Computed values

Within rev-vdW-DF2, N2 adsorbed on Ru(0001) precovered with trimethylenemethane at 2.9 per nm² (1.02 nm² cell, tmm: trimethylenemethane) is found to have a net QTAIM charge on the adsorbate of -0.36 e, an adsorbate-induced work function change of 0.26 eV and an upper end of the adsorbate's harmonic vibrational spectrum of 2034 1/cm.

Within r2SCAN molecular dynamics, one impact of a neutral 50 eV Ne atom on adsorbate-free buckled-dimer Si(100)-p(2×2) surface (incidence: normal, impact parameters: 1.79 Å (first-layer Si) and 0.84 Å (Si, 1.4 Å deep), slab temperature: 0 K, depth origin: topmost host atom, positive downward) (remark: one trajectory, not a mean) is found to have a projectile depth after 17.9 fs of 0.84 Å, a projectile depth after 19.4 fs of 1.08 Å, a projectile depth after 47.3 fs of 2.66 Å, a projectile depth after 101.3 fs of 5.21 Å, a projectile depth after 299.3 fs of 3.40 Å and a projectile depth after 542.3 fs of 3.46 Å.

Within LAK on r2SCAN geometries, an O atom (bonded to 3 In and 1 Ga at 2.02 to 2.60 Å) in amorphous In-Ga oxide (In:Ga = 3:1) (defect-free, quenched sample 7) (remark: such values missed their lab check; a learned potential made the glass) is found to have an electric quadrupole coupling constant C_Q of the O-17 nucleus of 3.25 MHz.

Be on C's site in 4H-SiC (P63mc) (4H polytype, charge +3, spin 1/2, on the quasi-cubic site of C, about C1 symmetry, nucleus: C with 4 Si at 1.84 to 1.90 Å, 3.64 Å from the atom with the most spin) was studied in r2SCAN on HSE06 geometries, where its Voronoi spin population of the atom equals 0.026 electrons.

the hydrolysis of the Si-H bond of SiH(GeH3)(OH)-H (SiGe cluster model) in water (pure water, 3 explicit water molecules added, via the associative pathway) was studied in ωB97M-V/SMD//B3LYP-D4 (remark: this method missed its lab check), where its overall free-energy barrier ΔG‡ (25 °C, largest climb from the reactants or any earlier minimum) equals 108.2 kJ/mol and its decadic logarithm of the Eyring–Polanyi rate per bond in s⁻¹ at 25 °C in neat water equals -6.2.

Within RPBE//rev-vdW-DF2, *MoI4 + *H → *MoI3 + *HI on tetragonal MoSi2(112), Si-terminated, with 7.3 H/nm² preadsorbed (slab cell with a surface area of 1.24 nm²) (remark: the surface itself rearranges; the layer rearranges into a higher form than its reference, and a lower one may exist; it may split as it lands; only an estimate, as no saddle converged) is found to have a ΔE‡ from the separately adsorbed reactants of 1.92 eV.

Within PBEsol + Landauer transport, Ni at the Σ9 (221)[1-10] symmetric tilt grain boundary in fcc Rh (substitutional solute on the Rh site, 4.62 atoms nm⁻²) (remark: the same calculation in r2SCAN missed its lab check on pure metals' clean boundaries; what a magnetic solute adds depends strongly on the functional; the functionals differ on the solute's moment; may not be converged; its magnetic state is unsure) is found to have a specific resistance for spin-up electrons of 0.928 fΩ m² and a spin-down specific resistance of 0.928 fΩ m².

Within RPBE//r2SCAN+rVV10, the ligand transfer O* + POCl3 → O-POCl2* + Cl*, which hands Cl to a top Mo atom (originally bonded to 6 O) on bare (010) face of alpha-phase MoO3 (1.29 nm² slab cell) (remark: not checked against measurements; the slab may be too thin) is found to have an adsorption energy E_ads prior to reaction, with negative values for exothermic adsorption of 0.35 eV and a reaction energy from the separated reactants to the product of 1.56 eV.

Within r2SCAN on r2SCAN+rVV10 geometries, a C atom (bonded to 3 H and C) of intact adsorbed acetic acid on fluorinated wurtzite-phase ZnO(10-10) carrying 11.9 F/nm² (θ = 0.75 nm⁻²) (remark: the surface is metastable, as it has a lower form) is found to have an initial-state Bader charge of C (no core hole) of 0.04 e, a final-state partial charge on C from Bader analysis, including the charge of the core hole of -1.11 e and an adsorbate Bader electron gain in the core-hole state (overstates charge transfer) of 0.13.

aluminum arsenide (AlAs) (F-43m, cubic) (under [210] uniaxial tensile stress) was studied in r²SCAN, where its volume strain ε_V in tension at ε = 1% equals 0.5 %, its volume strain ε_V in tension at ε = 2.5% equals 1.1 %, its volume strain ε_V in tension at ε = 5% equals 2.3 %, its volume strain ε_V in tension at ε = 7.5% equals 3.3 %, its volume strain ε_V in tension at ε = 10% equals 4.5 % and its volume strain ε_V in tension at ε = 12.5% equals 5.4 %.

Within transition-state theory on r2SCAN+rVV10, a single Ni adatom on monolayer h-BN under 3% of biaxial tension (remark: this method missed its lab check on barriers; the search for paths was incomplete; a saddle lies slightly off the traced path) is found to have a k_hop per path along the easiest direction (T = 25 °C) of 1.3e+06 s⁻¹, a k_hop per path along the easiest direction (T = 100 °C) of 2.4e+07 s⁻¹, a k_hop per path along the easiest direction (T = 250 °C) of 6.7e+08 s⁻¹ and a k_hop per path along the easiest direction (T = 400 °C) of 4.2e+09 s⁻¹.

the gas-phase abstraction Ru(cymene)(chd) + CH3 → Ru(cyclo[C(C(CH3)2)CHCHC(CH3)CHCH])(chd) + CH4 (chd: 1,3-cyclohexadiene, cymene: p-cymene) was studied in transition-state theory with Eckart tunneling on ωB97M-V//ωB97X-D3(BJ) (remark: not checked against measurements), where its log10 of the high-pressure-limit rate constant (cm³ molecule⁻¹ s⁻¹) at 100 °C equals -17.3, its log10 of the high-pressure-limit rate constant (cm³ molecule⁻¹ s⁻¹) at 200 °C equals -16.6, its log10 of the high-pressure-limit rate constant (cm³ molecule⁻¹ s⁻¹) at 300 °C equals -16.0 and its log10 of the high-pressure-limit rate constant (cm³ molecule⁻¹ s⁻¹) at 400 °C equals -15.6.

Sn_6 cluster on 1L-WS2 (lowest-energy structure found, unreacted with the surface) was studied in GGA-PBEsol (remark: the same calculation in r2SCAN+rVV10 missed its lab check), where its island binding energy per atom with respect to well-separated adatoms (> 0 if bound) equals 1.93 eV, its adatom detachment energy (one atom, final state an isolated adatom) equals 2.72 eV, its reaction energy for dissociation into adsorbed fragments of 4 and 2 atoms equals 3.23 eV and its reaction energy for dissociation into adsorbed fragments of 3 and 3 atoms equals 3.58 eV.

An O atom (of a hydroxyl; neighbours Ga at 1.92 Å (which has 5 O), Ga at 1.92 Å (5 O); H at 0.973 Å; 0.97 Å from the defect) at an O vacancy holding two H (charge +2; as one H on metal and a hydroxyl; the missing O was bonded to 2 Ga and 1 Zn; nearest metals Ga at 1.8 Å, Ga at 1.9 Å, Zn at 2.6 Å, Ga at 2.9 Å and Ga at 3.7 Å) in amorphous 1:4:1 indium-gallium-zinc oxide was studied in r2SCAN ΔSCF (remark: a learned potential made the glass; without the cell's charged background, about 0.2 eV higher per unit of positive charge), where its O 1s core-level binding energy shift relative to the O average in the defect-free film equals 1.71 eV.

Within HSE06 + transition-state theory with r2SCAN prefactors, H interstitial in an amorphous In-Zn mixed oxide (In:Zn = 2:1 by moles of metal) (N = 168 atoms, sample 6) (remark: a learned potential made the glass; the activation energy is too high, to judge by measurements; corrected for the glass's own relaxation) is found to have an Arrhenius E_a of defect diffusivity D, charge +1, 100–400 °C of 0.88 eV.

ScCp2Cl adsorbed on Al/Sc-terminated Al3Sc(111) precovered with 15.3 Al per nm² (slab cell with a surface area of 2.03 nm²) was studied in RPBE//rev-vdW-DF2 (remark: the same calculation in rev-vdW-DF2 missed its lab check on clean surfaces; the surface itself rearranges; the layer rearranges into a higher form than its reference, and a lower one may exist), where its E_ad (negative = bound) equals -0.49 eV.

Co(i) in m-zirconium dioxide (in the lowest-energy configuration along its migration path) was studied in r²SCAN (remark: a rival form or path lies close; not checked against measurements), where its relaxation volume for q = +2, E_F at the VBM equals 5.5 Å³ and its relaxation volume in charge state +2 with the Fermi level at the conduction band minimum equals 5.7 Å³.

N substituting for O at the 180° domain wall on (010) in ferroelectric orthorhombic (Pca2_1) Hf0.5Zr0.5O2 (with the tetragonal pattern kept and the polar layers in register, cations ordered in planes that alternate along c, at -1% biaxial strain across the polar axis, charge -1, defect at (0.25, 0.75, 0.25) of the non-polar parent's cell, 3-fold O site, one defect per 53 Å² of wall) was studied in r2SCAN on r2SCAN+rVV10 geometries (remark: not checked against measurements; the wall slides freely from some places; the wall is held partway through a step, so it depends on the defects' spacing; uncorrected for its images' field, which can attract the wall), where its E_b to the domain wall (positive if attractive) equals 0.299 eV.

Within r2SCAN+rVV10, a (111)-oriented BaTiO3/BaSnO3 perovskite superlattice (bilayer period of 3 + 1 cation planes, mechanically free, symmetry C2) (remark: not checked against measurements) is found to have a largest deviation of O from its ideal lattice site of 0.07 Å.

Within r²SCAN, polar orthorhombic (Pca21) Hf0.75Zr0.25O2 with Y on 12.5% of the cation sites and compensating vacancies on 3.12% of the O sites (relaxed lattice parameters and positions (zero stress), one Hf21Zr7Y4O62 SQS, no configurational averaging) is found to have a mean static relative permittivity at constant strain of 23.3, an ε_a at fixed strain (static, long axis) of 20.0, a κ along b (static, fixed strain) of 23.7 and a clamped static relative permittivity along the polar axis c of 26.1.

Within PBEsol on r2SCAN+rVV10 geometries, rocksalt CaO with 2 Ca replaced by Ba in a supercell of 16 formula units (one quasi-random cell, stress-free, space group Fmmm, pseudocubic axes a ≤ b ≤ c) (remark: not checked against measurements) is found to have an avg. O Born effective charge (BEC, aa component) of -2.42 e, a bb component of the Born effective charge tensor averaged over O sites of -2.42 e and a mean O Born charge Z* parallel to the c axis of -2.42 e.

Within r²SCAN, the Li(i)-Mg(Ga) complex in zinc-blende gallium arsenide (defect charge 0, point group C2v) is found to have a Li–As separation averaged over 4 neighbours of the defect's lithium atom (64-site supercell, single-k-point sampling) of 2.498 Å, a Mg–As separation averaged over 4 neighbours of the defect's magnesium atom (64-site supercell, single-k-point sampling) of 2.545 Å and a total spin magnetic moment of 0 μB.

Within HSE06 + transition-state theory with r2SCAN prefactors, interstitial H in amorphous In-Ga oxide (In:Ga = 1:5) (180-atom sample no. 1) (remark: a learned potential made the glass; the activation energy is too high, to judge by measurements) is found to have a lg(D / cm² s⁻¹) at 100 °C for q = +1 of -20.0.

the reaction Al(CH3)2* + CuI* → Al(CH3)2I* + Cu* on Al/Cu-terminated θ-CuAl2(101) was studied in rev-vdW-DF2, where its Cu-I bond length in the transition state (breaking bond) equals 3.28 Å, its Al-I separation at the saddle point for the nascent bond equals 2.80 Å, its absolute value of the transition-state imaginary frequency, frozen slab equals 17 1/cm, its q_Bader(ads) at the TS equals -1.00 e and its zero-point energy contribution to the forward activation barrier equals 0.01 eV.